Compound; System; Functional; Remark; Log10 of the gas pressure in bar (25 °C); Log10 of the gas pressure in bar (100 °C); Log10 of the gas pressure in bar (400 °C)
one argon atom introduced into the amorphous MoN structure; mean over cells, most stable site half filled in equilibrium with ideal Ar gas; r²SCAN; "not checked against measurements; the glass itself settled at a site, which makes this unsure; a most stable site has a host atom moved to another place, and a lower one may have been missed; a site's energy may be too low, if the glass itself settled; a learned potential made the glass"; 65.9; 54.0; 32.8
an extra O atom in amorphous Ti38B25N37; mean over cells, most stable site half filled in equilibrium with ideal triplet O2 gas; PBEsol on rescaled r2SCAN geometries; "not checked against measurements; a cell of the glass isn't fully settled; a most stable site has a host atom moved to another place, and a lower one may have been missed; a site's energy may be too low, if the glass itself settled; a learned potential made the glass"; -144.2; -113.3; -58.7
one sulfur atom introduced into the amorphous Ta4N5 structure; averaged over cells, most stable site half occupied in equilibrium with ideal triplet S2 gas; PBEsol on rescaled r2SCAN geometries; "not checked against measurements; a most stable site has a host atom moved to another place, and a lower one may have been missed; a site's energy may be too low, if the glass itself settled; a learned potential made the glass"; -65.6; -50.4; -23.5
one argon atom introduced into the amorphous WSi2 structure; mean over cells, most stable site half filled in equilibrium with ideal Ar gas; PBEsol on rescaled r2SCAN geometries; "not checked against measurements; a site's energy may be too low, if the glass itself settled; a cell of the glass isn't fully settled; a most stable site has a host atom moved to another place, and a lower one may have been missed; a learned potential made the glass"; 78.4; 64.0; 38.5
one oxygen atom introduced into the amorphous Ti42Si8N50 structure; averaged over cells, most stable site half occupied in equilibrium with ideal triplet O2 gas; PBEsol on rescaled r2SCAN geometries; "not checked against measurements; the glass itself settled at a site, which makes this unsure; a most stable site has a host atom moved to another place, and a lower one may have been missed; a learned potential made the glass"; -152.6; -120.0; -62.4